DFT results

Experimentally, BAs (zincblende, F-43m) has a band gap of 1.82 eV. DD-RSH-CAM predicts that wurtzite BAs has a theoretical band gap of 1.79 eV.
r2SCAN+SOC gives Hf2W3VC6 [P3m1, No. 156] a volume of 10.7 Å³/atom.
hybrid DFT (HSE06) gives BaCdIn3 [I-4m2, No. 119] (ε_[100] = +2%, uniaxial) a density of states within about 0.2 eV of the Fermi level of 0.296 states/eV per atom, an energy relative to the unstrained cell of 2.266 meV/atom and a uniaxial stress, positive in tension of 1.144 GPa.
DFT (r2SCAN) predicts that ordered ZnSn0.5Si0.5As1.5P0.5 [P1, No. 1] has a hole mass (harmonic mean over directions) of 0.175 m_e, a highest zone-centre vibration of the computed cell of 433.6 cm⁻¹ and an energy of mixing from Zn2SnSiAs4 and Zn2SnSiP4 in the I-4 structure of 2.921 meV/atom.
DFT (LDA) gives LiLuSiCO6 [R3] a formation energy of -2.66 eV/atom.
HISS gives Hg4O2TeS [Cm] a theoretical band gap of 0.00 eV.
DFT (PBEsol) gives ordered Sc0.2Al0.4Ga0.4N [R3m, No. 160] a lowest optical phonon at the zone centre (negative if imaginary) of 75.61 cm⁻¹, a mean electronic relative permittivity of 5.750, a long-wavelength refractive index (mean over directions) of 2.398 and a birefringence (extraordinary less ordinary index) of -0.066.
hybrid DFT (HSE06) gives Ga3BNP3 [Cm, No. 8] a theoretical band gap of 0.29 eV.
DFT (r2SCAN) gives K2Cd2OSe2 [C2/m] (+3% biaxial strain in the (010) plane) (remark: without LO-TO splitting) a highest zone-center phonon of 546 cm-1.
BEEF-vdW gives AuZn5 [P-62m, No. 189] ((0001)-plane biaxial strain: -1%) a volume of 15.7 Å³/atom.
DFT (r2SCAN) predicts that Ba2Ti3MnAs4O2 [Fmmm] (remark: doubtful) has a formation energy of -1.69 eV/atom.
r2SCAN+rVV10 predicts that wurtzite-stannite MnCu2SiS4 has a magnetic moment of 0.62 μB/atom.